Calculated properties

Sc-substituted polar orthorhombic HfO2 with Sc on 6.25% of cation sites and 1.56% of the O sites vacant to compensate it, Hf30Sc2O63 SQS (one configuration), (111) film strained biaxially by -1%, collective polarization reversal, o-t-o path / DFT (PBEsol) (remark: not checked against measurements) / ferroelectric switching barrier 60.2 meV per formula unit / energy offset of the reversed-polarization state from the starting state, without dopant migration 4.1 meV per formula unit / spontaneous polarization Ps (half the switched charge along c) 52.5 μC/cm²
Al2O3(1-102) (α phase, hydroxylated, terminal OH: 4.1 nm⁻², bridging OH: 4.1 nm⁻²), C atom (bonded to 3 H and O) of intact adsorbed MeOH, θ = 0.82 nm⁻² / r2SCAN ΔSCF on r2SCAN+rVV10 geometries (remark: not checked against measurements) / C 1s ΔBE vs. C bonded to 3 H and O in MeOH gas -0.57 eV / initial-state part of the C 1s shift (relative to C bonded to 3 H and O in gaseous MeOH) 0.70 eV / final-state (screening) part of the C 1s shift (relative to C bonded to 3 H and O in gaseous MeOH) -1.27 eV
ZnSe, H_i-H_i associate, charge 0, D2d symmetry, atom: one of the defect's two H, with 1 H as neighbours / DFT (r2SCAN) / Einstein wavenumber ν̃_E in the stiffest direction with the remaining atoms held fixed 3030 cm⁻¹ / Einstein wavenumber along the intermediate principal axis (all other atoms fixed) 597 cm⁻¹ / ν̃_E (softest axis, all other atoms fixed) 343 cm⁻¹
vapor-phase SiF2 insertion into a bond of Ta(CH3)3Cl2 producing Ta(SiClF2)(CH3)3Cl / PW6B95-D3(BJ)//ωB97X-D3(BJ) (remark: the same calculation in ωB97M-V missed its lab check on transition metals' reaction enthalpies) / ΔHr(T = 298 K) -75.3 kJ mol⁻¹
O vacancy in the interfacial region of orthorhombic HfO2(100) on amorphous SiO2, distance from interface 2 into o-HfO2: 0.3 Å, site bonded to 2 hafnium and 1 silicon atoms / HISS (remark: one site in one model; a metastable level in HSE06; the defect moves or rebonds away from this site; a nearby site is lower; a lower state of another sort isn't counted; not converged with the cell's size; the same calculation in HSE06 missed its lab check) / Fermi energy, from the orthorhombic HfO2 VBM, at which charge states +2 and +1 are equally stable 5.82 eV
thermal ALD of CuAl2 on Al/Cu-terminated θ-CuAl2(101) from [Cu(iPr-amd)]2, then AlH(CH3)2, doses: 10 Pa for 2 s then 100 Pa for 10 s, with 5 s purges, iPr-amd: N,N'-diisopropylacetamidinate / a mean-field microkinetic model on rev-vdW-DF2 (worse than guessing on published processes) (remark: this model missed its lab check; growth from the precursor alone may be false; the precursor already loosens a ligand as it lands; the model has no sink for the precursor's carbon, so any that stays limits growth; saturation is unsure, as dense layers rebuild the surface; the cycles deposit an excess of the co-reactant's metal, off the film's composition; the amount may depend on the film's assumed reach; the co-reactant alone keeps depositing its own metal) / net Al atom uptake per ALD cycle at 200 °C 67000 atoms/nm² / net Cu atom uptake per ALD cycle at 200 °C 20 atoms/nm²
Ta4N3 (space group I4/mmm, #139), F_i, competing low-energy geometry, F_N plus the kicked-out N in an off-lattice position, F coordination: 5 Ta + 4 N, d(F–nearest ideal N site) = 0.66 Å / DFT (r2SCAN) (remark: not checked against measurements) / ΔE without ZPE vs. the lowest-energy r2SCAN site (F next to 5 Ta and 3 N) 0.05 eV
trimethylsilylated amorphous SiO2 (2.1 OSi(CH3)3 nm⁻², 2.1 OH nm⁻²), etch step (*O)3Si(OH) + HF(g) + NH3(g) → (*O)3SiF + H2O(g) + NH3(g) (HF replacing OH, with NH3 as the proton's relay), initial d(Si-O) = 1.60, 1.61, 1.62, 1.65 Å at the reacting Si, 1.62 Å bond broken, cell area 1.45 nm² / HSE06-D3(BJ)//r2SCAN+rVV10 (remark: r2SCAN+rVV10 missed its lab check on barriers; one patch of a glass that a learned potential made; one site of one small amorphous model) / transition-state energy minus the sum of the isolated reactant energies -0.36 eV / reverse activation energy relative to the adsorbed products 0.89 eV
a-InGaZnO4 at a low density of 4.75 g/cm³, O atom (neighbours Zn at 1.91 Å (which has 4 O), Ga at 1.92 Å (4 O), In at 2.11 Å (3 O); 2.08 Å from the defect) at an O vacancy with one H 4.1 Å away (charge 0; as H on metal; the missing O was bonded to 1 In and 2 Ga; the metals nearest to the vacant site are In at 1.7 Å, Ga at 2.3 Å, Zn at 2.3 Å, Zn at 3.8 Å and Ga at 3.8 Å) / DFT (r2SCAN) (remark: a learned potential made the glass; this form is never the stable one in HSE06) / atomic s spin population ρs in the PAW sphere 0.009 electrons / p component of the local spin magnetization in the PAW sphere 0.072 electrons
CO2* → CO* + O* on Rh(211) at a CO precoverage of 9.4 nm⁻², supercell area of 1.07 nm² / harmonic transition-state theory on rev-vdW-DF2 (remark: this method missed its lab check on clean surfaces' barriers) / log10 of the forward rate constant in s⁻¹ at 200 °C -2.4 / log10 of the forward rate constant in s⁻¹ at 300 °C -0.1 / log10 of the forward rate constant in s⁻¹ at 400 °C 1.5 / log₁₀(k_−1/s⁻¹), reverse step, per site with θ = 1 for each reacting adsorbate, T = 300 °C 4.5 / base-10 logarithm of the reaction probability per incident gas molecule at 300 °C, if not blocked by the layer -12.9
amorphous Ga-Zn oxide (Ga:Zn = 5:1), Ga atom (bonded to 5 O; 3.85 Å from the defect) at an O vacancy with one H 2.4 Å away (charge -1; as H on metal; the missing O was bonded to 3 Ga; the metals nearest to the vacant site are Ga at 1.5 Å, Ga at 1.7 Å, Ga at 2.1 Å, Ga at 3.1 Å and Zn at 3.4 Å) / LAK on r2SCAN geometries (remark: such values missed their lab check; a learned potential made the glass; metals trap two of the electrons; the sign means little, as η is near 1) / C_Q (e²qQ/h) of ⁷¹Ga -8.1 MHz
4H-SiC, Si_C-Ti_Si associate, 4H polytype, charge +3, Cs symmetry, local vibrational mode: the highest of 6, in a phonon gap / PBEsol at r2SCAN's lattice (remark: its lab check passed, but had no case like this; the ground state's spin is unsure) / ν_harm 716 cm⁻¹
MoOCl3(ads) → MoOCl2(ads) + Cl(ads) on Mo(110) at a H precoverage of 10.7 nm⁻², supercell area of 1.12 nm² / r2SCAN+rVV10//rev-vdW-DF2 (remark: the same calculation in rev-vdW-DF2 missed its lab check on clean surfaces' barriers; it may split as it lands; the barrier may be too low, as DFT didn't follow the whole path) / activation energy from the adsorbed reactant 0.33 eV
GaN, Al_Ga-Ca_Ga associate, charge 0, spin 1/2, about C1 symmetry, nucleus: Ga with 4 N at 1.92 to 1.98 Å, 1.98 Å from the atom with the most spin / hybrid DFT (HSE06) (remark: the isotropic part lacks core polarization) / isotropic hyperfine parameter a(⁶⁹Ga) -83.3 MHz / anisotropic part (A∥ − a_iso)/2 of the ⁶⁹Ga hyperfine interaction -2.02 MHz
a-ZrO2 on a-Al2O3, O atom (bonded to 3 Zr at 2.05 to 2.11 Å; 3.4 Å from the defect's centre; 4.9 Å into the amorphous ZrO2 from the interface) at interstitial H (charge +1; 4.1 Å into the amorphous ZrO2 from the interface) in a stack / HSE06 ΔSCF (remark: atoms' shifts narrowly missed their lab check; one small model of the interface) / O 1s CLS vs. mean BE inside defect-free a-ZrO2 0.27 eV
first transition state for cleavage of the Si–O bond in the SiO2 cluster model Si(OSiH3)F2-OSiH3 by OH⁻ in aqueous solution, no further explicit waters, etchant at 1 mol/L, associative path; at this point: Si-O forms / ωB97M-V/SMD//B3LYP-D4 / Si(central)–O(leaving) Wiberg index 0.76 / IAO atomic charge at the Si centre 2.04 e / partial charge on the leaving oxygen from intrinsic atomic orbital analysis -1.01 e / Wiberg bond index (WBI) for the incipient Si–O bond 0.13